Within DFT (r2SCAN), the 189Os Mössbauer spectrum of scandium osmium boride ScOsB2 (space group Pnma) is found to have an isomer shift against a source of ¹⁸⁹Ir (Os) of -0.21 mm/s, a quadrupole coupling (Os) of 12.24 mm/s, a field gradient Vzz (Os) of 17.2 ×10²¹ V/m² and a field gradient's asymmetry (Os) of 0.49.

the chromium sulfide CrS2 (space group P-3m1) was studied in r²SCAN + spin-orbit coupling, where its magnetic anisotropy constant equals -0.032 MJ/m³ and its magnetic anisotropy energy equals -0.010 meV per magnetic atom.

a LaZn contact to Si(110) was studied in DFT (r2SCAN), where its interface energy equals -0.51 J/m².

The 193Ir Mössbauer spectrum of Ca2RhIrZn intermetallic (space group Imm2) was studied in DFT (r2SCAN), where its quadrupole splitting (Ir) equals 3.59 mm/s, its field gradient Vzz (Ir) equals 20.6 ×10²¹ V/m² and its field gradient's asymmetry (Ir) equals 0.91.

the potassium silver cerium chloride KAg2CeCl8 (space group P-1) was studied in r²SCAN+rVV10 shifted to the HSE06 gap, where its direct absorption at 589 nm equals 12 per μm.

Sb on Ge's site in clinopyroxene MgGeO3 (space group C2/c) was studied in r²SCAN with HSE06 band edges, where its transition level above valence band (+1/0) equals 3.15 eV and its transition level below conduction band (+1/0) equals 1.44 eV.

amorphous Zr58Cu26Ni16 was studied in DFT (r2SCAN) (remark: a learned potential made the glass; the density missed its lab check), where its mean coordination by solid-angle shells equals 12.127 and its mean bond length by solid-angle shells equals 2.946 Å.

LaCoCuGa2 intermetallic (space group P4/nmm) was studied in r²SCAN + spin-orbit coupling, where its orbital moments (spins along a, Cu) equals -0.002 μB.

Holes in C14H18CdO12S2 (space group P-1) was studied in r²SCAN + spin-orbit coupling (remark: The holes are so heavy that they may hop rather than move in bands, which the calculation assumes), where its highest power factor over relaxation time (300 K) equals 5.0 ×10¹⁰ W/(m K² s).

amorphous SiO2–La2O3 (80.2 mol% SiO2, 19.8 mol% La2O3) was studied in r²SCAN+U with HSE06's shift (remark: a learned potential made the glass), where its computed Tauc gap equals 6.432 eV and its refractive index at 633 nm equals 1.704.

Within r²SCAN + spin-orbit coupling, Hf2FeRh intermetallic (space group Fm-3m) is found to have an orbital moments (spins along a, Rh) of 0.005 μB.

The 197Au Mössbauer spectrum of Ca2Pt3Au4 intermetallic (space group Fmmm) was studied in DFT (r2SCAN), where its quadrupole splitting (Au) equals -2.18 mm/s, its field gradient Vzz (Au) equals -19.5 ×10²¹ V/m² and its field gradient's asymmetry (Au) equals 0.59.